- hexagonal aluminum boride (AlB2) (P6/mmm, No. 191): PET-OMAD-S (machine-learned potential) bulk modulus K 185 GPa [experimental value: bulk modulus = 170 GPa]
- tetragonal NbMoPd intermetallic (P4/nmm, No. 129), +2% biaxial strain in (001), no Poisson relaxation: r²SCAN average DOS within approximately ±0.2 eV of the Fermi level 0.652 states/eV per atom, ΔE vs. the undeformed cell 19.53 meV per atom, average in-plane stress (tensile positive) 9.246 GPa
- monoclinic As3Nb3PSb2Ta3 (C2, No. 5), at a pressure of 2 GPa: HISS average volume per atom 18 Å³/atom
- tetragonal LuTiAl6 intermetallic (P4/mmm, No. 123): PBEsol minimum optical phonon frequency ω_min at the Γ point (imaginary modes negative) 137.9 cm^-1, e-ph resistivity at 300 K (I ∥ ab) 11.22 μΩ-cm, phonon contribution to the c-axis resistivity at 300 K 10.70 μΩ-cm, λ 0.270, mean free path le of conduction electrons at 300 K 13.88 nm
- monoclinic strontium indium oxide (SrIn2O4) (P2_1/m, No. 11): r²SCAN minimum optical phonon frequency ω_min at the Γ point (imaginary modes negative) 76.18 cm^-1, average high-frequency dielectric constant 3.789, long-wavelength refractive index n∞ averaged over polarisation directions 1.946
- ErMnIr4 (F-43m): PET-OMat-S (machine-learned potential) (remark: not the ground state) modulus of rigidity (Hill average) 50.88 GPa, isotropic Young's modulus in the Voigt–Reuss–Hill (VRH) scheme 140.0 GPa, stiffness matrix element C11 228.2 GPa, stiffness matrix element C12 167.8 GPa, stiffness matrix element C44 72.12 GPa, νH 0.376
- tetragonal NbNi2Al intermetallic (P4/mmm, No. 123), keeping the NbPd2Al lattice: AM05 average DOS within approximately ±0.2 eV of the Fermi level 0.859 states/eV per atom, mean Fermi velocity ⟨vF⟩ 3.593 10⁵ m/s
- Co3Al (I4/mmm): r²SCAN average volume per atom 11 Å³/atom
- rhombohedral niobium tantalum carbide (NbTa2C2) (R-3m, No. 166), keeping the NbV2C2 lattice: r²SCAN minimum optical phonon frequency ω_min at the Γ point (imaginary modes negative) 132.4 cm^-1
- tetragonal cadmium arsenide (CdAs2) (I4_122, No. 98), -1.6% uniaxial strain parallel to [110]: r²SCAN unit cell dimension a 7.985 Å, c 4.742 Å, calculated density 5.762 g/cc, mean NN distance 2.533 Å, distance from cadmium to the closest atom in its first coordination shell 2.711 Å, maximum first-shell bond length around cadmium 2.723 Å [experimental value: unstrained CdAs2 (tetragonal, I4122): a = 7.95, c = 4.68 Å, density = 5.64 g/cm³]
- tetragonal ordered Ge0.5Si0.5S2 (I-4, No. 82): AM05 CBM effective mass 0.98 m₀
- VWN2 (Pmm2): PET-OMAD-S (machine-learned potential) bulk modulus K 339 GPa
- tetragonal Ni4PtAl5 intermetallic (P4/mmm, No. 123): r²SCAN (remark: without LO-TO splitting) highest phonon wavenumber at q = 0 (without LO–TO splitting) 380 cm^-1
- rhombohedral magnesium lanthanum hafnium oxide (MgLa2HfO6) (R-3, No. 148): HSE06 theoretical Eg 6.3 eV
- 4H-SZn (P6_3mc, No. 186), -1.2% uniaxial strain parallel to [11-20]: B1WC theoretical Eg 3.2 eV [experimental value: unstrained SZn (4H, P63mc): band gap = 3.85 eV]
- monoclinic radium sulfide (RaS2) (C2/c, No. 15): HSE06 (remark: doubtful) mh* (harmonic average over directions) 1.616 m₀
- orthorhombic GeO4Ti (Cmmm, No. 65): HSE06 theoretical min. direct gap 2.903 eV
- cubic RuCuZn2 intermetallic (Fm-3m, No. 225): PET-MAD-S 1.6 (machine-learned potential) modulus of rigidity (Hill average) 55.06 GPa, isotropic Young's modulus in the Voigt–Reuss–Hill (VRH) scheme 148.2 GPa, stiffness matrix element C11 191.5 GPa, stiffness matrix element C12 144.8 GPa, stiffness matrix element C44 96.55 GPa, νH 0.346
- scheelite-type MoO4Sr, (100) plane strained biaxially by +3%: r²SCAN minimum optical phonon frequency ω_min at the Γ point (imaginary modes negative) 92.04 cm^-1, average high-frequency dielectric constant 3.380, long-wavelength refractive index n∞ averaged over polarisation directions 1.838 [experimental value: unstrained MoO4Sr (I41/a): refractive index = 1.91 (at 589 nm)]
- NiCu2Ag (P2/m): r²SCAN (remark: doubtful) average volume per atom 13 Å³/atom
- rhombohedral LaNiCu2 intermetallic (R-3m, No. 166): SCAN E_f -0.2 eV per atom
- tetragonal Y3Zn intermetallic (P4/mmm, No. 123): MS2 average DOS within approximately ±0.2 eV of the Fermi level 1.218 states/eV per atom, mean Fermi velocity ⟨vF⟩ 2.324 10⁵ m/s
- tetragonal scheelite LuNbO4: HSE06 (remark: doubtful) CBM effective mass 2.17 m₀
- tetragonal titanium tin oxide (TiSnO4) (I-4m2, No. 119): PBEsol minimum optical phonon frequency ω_min at the Γ point (imaginary modes negative) 107.9 cm^-1